DFT results

Task: estimate the r2SCAN+rVV10 result for La-doped antipolar orthorhombic Pbca Hf₀.₇₅Zr₀.₂₅O₂ with 6.25% La on the cation sites and 1.56% charge-compensating O vacancies on the O sites (zero external stress, random alloy modelled by one Hf₂₃Zr₇La₂O₆₃ SQS) (remark: not checked against measurements).
Answer: energy relative to the polar orthorhombic Pca2_1 phase -10.8 meV per formula unit

Task: estimate the HSE06 on r2SCAN+rVV10 geometries result for cation-anion co-doped HfO₂ (Al on 3.12% of metal sites, H on 1.56% of anion sites) in the antipolar orthorhombic Pbca phase (zero external stress, random alloy modelled by one Hf₃₁AlO₆₃H SQS) (remark: not checked against measurements).
Answer: energy relative to the polar orthorhombic Pca2_1 phase -4.4 meV per formula unit

Q: What does r2SCAN+rVV10 give for La/Mo co-substituted ZrO₂ (monoclinic, P21/c) with cation fractions of 6.25% and 3.12%, respectively (zero external stress, random alloy modelled by one Zr₂₉La₂MoO₆₄ SQS) (remark: not checked against measurements)?
A: The energy relative to the polar orthorhombic Pca2_1 phase is -13.7 meV per formula unit.

Task: estimate the DFT (PBEsol) result for Mg/W co-doped tetragonal ZrO₂ (P42/nmc) with 6.25% Mg and 6.25% W on the cation sites (zero external stress, random alloy modelled by one Zr₂₈Mg₂W₂O₆₄ SQS) (remark: the same calculation in r2SCAN+rVV10 missed its lab check; the tetragonal cell is distorted, and is tetragonal only on average).
Answer: energy relative to the polar orthorhombic Pca2_1 phase 10.8 meV per formula unit

Task: estimate the r2SCAN meta-GGA result for antipolar orthorhombic (Pbca) HfO2 with Se on 1.56% of the anion sites (σ = 0, Hf₃₂O₆₃Se supercell) (remark: not checked against measurements).
Answer: energy relative to the polar orthorhombic Pca2_1 phase -17.8 meV per formula unit

Task: estimate the DFT (PBEsol) result for anion-site S-doped P21/c monoclinic Hf₀.₅Zr₀.₅O₂ at 1.56% of anion sites (zero external stress, random alloy modelled by one Hf₁₆Zr₁₆O₆₃S SQS) (remark: not checked against measurements).
Answer: energy relative to the polar orthorhombic Pca2_1 phase -57.1 meV per formula unit

Q: What does DFT (PBEsol) give for Tm-doped antipolar orthorhombic Pbca ZrO₂ with 6.25% Tm on the cation sites and 1.56% charge-compensating O vacancies on the O sites (zero external stress, random alloy modelled by one Zr₃₀Tm₂O₆₃ SQS) (remark: not checked against measurements)?
A: The energy relative to the polar orthorhombic Pca2_1 phase is -7.1 meV per formula unit.

Task: estimate the HSE06 on r2SCAN+rVV10 geometries result for tetragonal (P42/nmc) Hf₀.₂₅Zr₀.₇₅O₂:Gd with Gd at a cation-site fraction of 12.5% and compensating V_O at an O-site fraction of 3.12% (zero external stress, random alloy modelled by one Zr₂₁Hf₇Gd₄O₆₂ SQS) (remark: the same calculation in r2SCAN+rVV10 missed its lab check; the polar phase is strongly distorted; a more distorted form of the stress-free polar phase is lower).
Answer: energy relative to the polar orthorhombic Pca2_1 phase -48.3 meV per formula unit

Q: What does HSE06 on r2SCAN+rVV10 geometries give for non-polar orthorhombic (Pbcn) HfO2 with Sr on 3.12% of the cation sites, compensating vacancies on 1.56% of the O sites and uncompensated vacancies on 3.12% of the O sites (stress-free, one quasi-random Hf31SrO61 cell) (remark: not checked against measurements; an electronic state is unsure)?
A: The energy relative to the polar orthorhombic Pca2_1 phase is 40.6 meV per formula unit.

Task: estimate the r2SCAN+rVV10 result for antipolar orthorhombic (Pbca) ZrO2 with Ge on 6.25% of the cation sites and Sn on 6.25% of the cation sites (stress-free, one quasi-random Zr28Ge2Sn2O64 cell) (remark: not checked against measurements).
Answer: energy relative to the polar orthorhombic Pca2_1 phase 22.3 meV per formula unit

Task: estimate the HSE06 on r2SCAN+rVV10 geometries result for antipolar orthorhombic (Pbca) ZrO2 with N on 1.56% of the anion sites and F on 1.56% of the anion sites (σ = 0, Zr₃₂O₆₂NF supercell) (remark: not checked against measurements).
Answer: energy relative to the polar orthorhombic Pca2_1 phase -6.1 meV per formula unit

Q: What does DFT (PBEsol) give for tetragonal (P42/nmc) HfO2 with Sr on 3.12% of the cation sites, compensating vacancies on 1.56% of the O sites and uncompensated vacancies on 1.56% of the O sites (stress-free, one quasi-random Hf31SrO62 cell) (remark: the same calculation in r2SCAN+rVV10 missed its lab check; the tetragonal cell is distorted, and is tetragonal only on average)?
A: The energy relative to the polar orthorhombic Pca2_1 phase is 41.0 meV per formula unit.

Q: What does DFT (PBEsol) give for monoclinic (P21/c) Hf0.5Zr0.5O2 with La on 3.12% of the cation sites and P on 3.12% of the cation sites (stress-free, one quasi-random Hf15Zr15LaPO64 cell) (remark: not checked against measurements)?
A: The energy relative to the polar orthorhombic Pca2_1 phase is -32.6 meV per formula unit.

Q: What does HSE06 on r2SCAN+rVV10 geometries give for Ge/Ti co-doped tetragonal Hf₀.₅Zr₀.₅O₂ (P42/nmc) with 6.25% Ge and 6.25% Ti on the cation sites (zero external stress, random alloy modelled by one Hf₁₄Zr₁₄Ge₂Ti₂O₆₄ SQS) (remark: the same calculation in r2SCAN+rVV10 missed its lab check)?
A: The energy relative to the polar orthorhombic Pca2_1 phase is -3.7 meV per formula unit.

Task: estimate the r2SCAN+rVV10 result for tetragonal (P42/nmc) ZrO2 with Ca on 3.12% of the cation sites, compensating vacancies on 1.56% of the O sites and uncompensated vacancies on 3.12% of the O sites (stress-free, one quasi-random Zr31CaO61 cell) (remark: this method missed its lab check).
Answer: energy relative to the polar orthorhombic Pca2_1 phase 7.1 meV per formula unit

Task: estimate the DFT (PBEsol) result for Cr-doped antipolar orthorhombic Pbca Hf₀.₅Zr₀.₅O₂ with 18.8% Cr on the cation sites and 4.69% charge-compensating O vacancies on the O sites (zero external stress, random alloy modelled by one Hf₁₃Zr₁₃Cr₆O₆₁ SQS) (remark: not checked against measurements).
Answer: energy relative to the polar orthorhombic Pca2_1 phase 22.5 meV per formula unit

Task: estimate the DFT (PBEsol) result for tetragonal (P42/nmc) ZrO2 with La on 6.25% of the cation sites, compensating vacancies on 1.56% of the O sites and uncompensated vacancies on 3.12% of the O sites (stress-free, one quasi-random Zr30La2O61 cell) (remark: the same calculation in r2SCAN+rVV10 missed its lab check).
Answer: energy relative to the polar orthorhombic Pca2_1 phase -15.3 meV per formula unit

Q: What does DFT (PBEsol) give for Ba/Nb co-doped tetragonal ZrO₂ (P42/nmc) with 6.25% Ba and 12.5% Nb on the cation sites (zero external stress, random alloy modelled by one Zr₂₆Nb₄Ba₂O₆₄ SQS) (remark: the same calculation in r2SCAN+rVV10 missed its lab check; the tetragonal cell is distorted, and is tetragonal only on average)?
A: The energy relative to the polar orthorhombic Pca2_1 phase is -4.4 meV per formula unit.

Q: What does r2SCAN+rVV10 give for antipolar orthorhombic (Pbca) Hf0.5Zr0.5O2 with Se on 6.25% of the anion sites (zero external stress, random alloy modelled by one Hf₁₆Zr₁₆O₆₀Se₄ SQS) (remark: not checked against measurements; the antipolar phase is strongly distorted)?
A: The energy relative to the polar orthorhombic Pca2_1 phase is -23.3 meV per formula unit.

Q: What does r2SCAN meta-GGA give for non-polar orthorhombic (Pbcn) HfO2 with Sr on 3.12% of the cation sites and Nb on 6.25% of the cation sites (stress-free, one quasi-random Hf29Nb2SrO64 cell) (remark: not checked against measurements)?
A: The energy relative to the polar orthorhombic Pca2_1 phase is 15.9 meV per formula unit.

Task: estimate the r2SCAN+rVV10 result for Mg/Mo co-substituted ZrO₂ (monoclinic, P21/c) with cation fractions of 6.25% and 6.25%, respectively (zero external stress, random alloy modelled by one Zr₂₈Mg₂Mo₂O₆₄ SQS) (remark: not checked against measurements).
Answer: energy relative to the polar orthorhombic Pca2_1 phase -26.2 meV per formula unit

Q: What does HSE06 on r2SCAN+rVV10 geometries give for P21/c ZrO₂ with C substituting on 3.12% of anion sites, charge-balanced by O vacancies at 3.12% site concentration (σ = 0, Zr₃₂C₂O₆₀ supercell) (remark: not checked against measurements)?
A: The energy relative to the polar orthorhombic Pca2_1 phase is -56.5 meV per formula unit.

Q: What does HSE06 on r2SCAN+rVV10 geometries give for anion-site S-doped P21/c monoclinic ZrO₂ at 6.25% of anion sites (σ = 0, Zr₃₂O₆₀S₄ supercell) (remark: not checked against measurements)?
A: The energy relative to the polar orthorhombic Pca2_1 phase is -77.6 meV per formula unit.

Task: estimate the r2SCAN meta-GGA result for m-ZrO₂ (space group P21/c) with substitutional Y at 6.25% of cation sites and H at 3.12% of anion sites (zero external stress, random alloy modelled by one Zr₃₀Y₂O₆₂H₂ SQS) (remark: not checked against measurements).
Answer: energy relative to the polar orthorhombic Pca2_1 phase -43.7 meV per formula unit